DFT results

Q: What does optB88-vdW give for tetragonal HfSn2 (space group I4/mcm)?
A: The electronic density of states near the Fermi level (within about 0.4 eV) is 0.550 states/eV per atom.

Q: What does HISS give for trigonal Ta2TiSi3C6 (space group P3m1)?
A: The electronic density of states near the Fermi level (within about 0.4 eV) is 0.240 states/eV per atom, the G_Hill is 99.82 GPa, the Hill Young's modulus EH is 260.5 GPa, the elastic constant C11 is 413.6 GPa, the elastic constant C12 is 139.8 GPa and the elastic constant C13 is 122.5 GPa.

Q: What does r2SCAN give for Hf5ZrO6 (space group P-6) (+3% shear strain between [1-100] and [0001])?
A: The electronic density of states near the Fermi level (within about 0.4 eV) is 0.043 states/eV per atom, the energy difference ΔE with respect to the unstrained lattice is 5.083 meV atom⁻¹ and the shearing stress is 4.332 GPa.

Task: estimate the WC result for triclinic HfScAu8Zn2 (space group P-1).
Answer: electronic density of states near the Fermi level (within about 0.4 eV) 0.346 states/eV per atom

Q: What does LDA give for orthorhombic ordered Sr0.5Ca0.5Ir2Ge2 (space group Cmmm)?
A: The electronic density of states near the Fermi level (within about 0.4 eV) is 0.298 states/eV per atom and the excess enthalpy over a mechanical mixture of I4/mmm SrIr2Ge2 and I4/mmm CaIr2Ge2 is 2.956 meV atom⁻¹.

Q: What does r2SCAN give for monoclinic niobium disilicide (space group P2_1/m)?
A: The electronic density of states near the Fermi level (within about 0.4 eV) is 0.364 states/eV per atom.

Task: estimate the rSCAN result for beta-PtAl.
Answer: electronic density of states near the Fermi level (within about 0.4 eV) 0.310 states/eV per atom

Task: estimate the HSE06 result for hexagonal ZrNbVN3 (space group P6_322).
Answer: electronic density of states near the Fermi level (within about 0.4 eV) 0.289 states/eV per atom, spin polarisation near the Fermi level -35.99 % and largest single-site spin moment (m_max) 1.556 μ_B

In the lab, Au2Mn (tetragonal, I4/mmm) shows an ordered moment of 3.04 μB (for Mn, 290 K).
Task: estimate the HISS result for Au2Mn (space group C2/m).
Answer: electronic density of states near the Fermi level (within about 0.4 eV) 0.295 states/eV per atom, spin polarisation near the Fermi level -18.52 % and largest single-site spin moment (m_max) 4.527 μ_B

Task: estimate the r2SCAN-L result for EuGe2-type calcium disilicide.
Answer: electronic density of states near the Fermi level (within about 0.4 eV) 0.158 states/eV per atom

Q: What does r2SCAN give for tetragonal Fe2CoNiPd4P4 (space group I-42m) (strained +6.75% in shear between [100] and [001])?
A: The electronic density of states near the Fermi level (within about 0.4 eV) is 0.356 states/eV per atom, the energy difference ΔE with respect to the unstrained lattice is 7.995 meV atom⁻¹ and the shearing stress is 3.155 GPa.

Task: estimate the optB88-vdW result for tetragonal Ti3WCo2 (space group P4/mmm).
Answer: electronic density of states near the Fermi level (within about 0.4 eV) 0.979 states/eV per atom